bare C54-TiSi2(001), reaction Ru(dmbd)(CO)3 → C9H9O3Ru* + H* (by C-H scission; Ru(dmbd)(CO)3 = tricarbonyl(2,3-dimethylbutadiene)ruthenium), 1.57 nm² cell by RPBE//r2SCAN+rVV10 (remark: r2SCAN+rVV10 missed its lab check on barriers; other bonds change too; the slab has a lower form) -> activation barrier from the adsorbed state 1.53 eV, ETS − E(separated reactants) 0.95 eV
amorphous indium gallium zinc oxide with an atomic ratio of In:Ga:Zn = 5:1:3, O atom (bonded to 3 In; 3.00 Å from the defect) (the lower in shift of 2 such) at an O vacancy (charge 0; the missing O was bonded to 3 In and 1 Zn; nearest metals Zn at 1.6 Å, In at 2.0 Å, In at 2.2 Å, In at 2.4 Å and In at 3.6 Å) by r²SCAN (remark: not checked against measurements; a learned potential made the glass; it may ionize in a larger cell; with the core hole its sign may differ) -> initial-state O 1s core-level binding energy shift relative to the O average in the defect-free film -0.88 eV, initial-state oxygen 1s core-electron binding energy minus that of the same atom without the defect 0.01 eV
α-quartz SiO2 [#154], complex formed by C on the O site and C on the Si site, charge +1, spin 1/2, about C1 symmetry, nucleus: C with 2 O at 1.28 Å and 1 C at 1.45 Å, part of the defect, 1.45 Å from the atom with the most spin by HSE06 -> carbon-13 contact hyperfine coupling -16.6 MHz, dipolar ¹³C hyperfine coupling constant T (A∥ = a_iso + 2T) 8.39 MHz, integrated spin magnetization in the atom's Voronoi volume 0.097 electrons, site-projected net spin of s character (PAW sphere) -0.001 electrons, integrated p spin density inside the atomic PAW sphere 0.036 electrons
Mo (110), bare, reaction [C4H9S]* + MoOCl4 → Cl* + [C4H9S]MoOCl3* at a full inhibitor layer of butanethiol (bound by BuSH → C4H9S* + ½ H2; 5.9 per nm²), 1.54 nm² surface unit cell, gas-phase pressure of 10 Pa by transition-state theory on rev-vdW-DF2//r2SCAN+rVV10 (remark: not checked against measurements; each molecule is taken to wait as the bound ion; from a constrained structure, not a true saddle; the adsorbed precursor is ionized, so this holds only at about one per cell; the top may be a constrained point on the way into the layer; with estimated vibrations) -> log10 of the net turnover frequency in s⁻¹ at 250 °C, neglecting competing reactions -9.4, log10 of the net turnover frequency in s⁻¹ at 400 °C, neglecting competing reactions -5.9, log10 of the net turnover frequency in s⁻¹ at 550 °C, neglecting competing reactions -5.0
reaction Si3H8* + Br* → SiH3SiH2SiH2* + HBr* on Si-terminated ZrSi2(021) (axes c < a < b) by harmonic transition-state theory on rev-vdW-DF2 (remark: this method missed its lab check on barriers; a pose with a barely broken bond is lower) -> log10 of the forward rate constant in s⁻¹ at 200 °C, per site at unit coverages -5.2, log10 of the forward rate constant in s⁻¹ at 300 °C, per site at unit coverages -2.0, log10 of the forward rate constant in s⁻¹ at 400 °C, per site at unit coverages 0.2
amorphous indium-zinc oxide (1:3 In:Zn), Zn atom (bonded to 4 O; to 5 O without the defect; 3.37 Å from the defect) at an O vacancy holding two H (charge 0; as two H on metals; the missing O was bonded to 3 In and 1 Zn; nearest metals In at 2.1 Å, Zn at 2.1 Å, In at 2.2 Å, In at 2.6 Å and Zn at 2.9 Å) by r²SCAN (remark: not checked against measurements; a learned potential made the glass; with the core hole its sign may differ) -> initial-state Zn 1s core-level binding energy shift relative to the Zn average in the defect-free film 0.12 eV, initial-state zinc 1s core-electron binding energy minus that of the same atom without the defect 0.28 eV
c-CH2CH2CHCHCH on Al3Sc(111) with mixed Al/Sc termination by rev-vdW-DF2 -> smallest bond length between C of the adsorbate and Sc of the surface 2.43 Å, smallest bond length between C of the adsorbate and Al of the surface 2.25 Å, longest C-C bond length in the adsorbate 1.55 Å
TiO2 in the rutile structure with Mg on 1 of the Ti sites and 1 O site left vacant in 8 formula units, (110) layer lattice-matched by strain to IrO2, lowest in energy of the arrangements tried, space group P1, parent rutile cell axes with a ≤ b by LDA (remark: the same calculation in PBEsol on the r2SCAN+rVV10 structure missed its lab check; for one orientation of the dopants) -> ion-clamped dielectric constant in the a direction 6.24, b-axis optical permittivity 6.31, ε∞ along c 6.66
gas-phase dissociative electron attachment e⁻ + TiMeCl → TiCl⁻ + CH3 by r2SCAN-D4//ωB97X-D3(BJ) (remark: not checked against measurements) -> thermodynamic threshold (T = 0 K) 1.68 eV
gaseous Mo(NtBu)(OH)2, name: (tert-butylimido)dihydroxomolybdenum by ωB97M-V//ωB97X-D3(BJ) (remark: not checked against measurements) -> first VDE of the corresponding monoanion 1.14 eV
amorphous indium-gallium oxide (1:1 In:Ga), O atom (neighbours In at 2.00 Å (which has 4 O), In at 2.04 Å (5 O)), quenched structure 4, no defects, broadening of 1 eV, energy axis shifted so the ZnO peak matches experiment by r2SCAN with a full core hole (remark: such values missed their lab check; a learned potential made the glass) -> O K-edge XANES peak energy (peak 5 of 5) 545.3 eV
wurtzite ZnO with Mg on 58.3% of the cation sites, stress-free, one quasi-random Mg28Zn20O48 cell by r2SCAN+rVV10 (remark: not checked against measurements) -> static dielectric constant in the c-plane, strain-clamped 6.42, κ33 (static, fixed strain) 7.54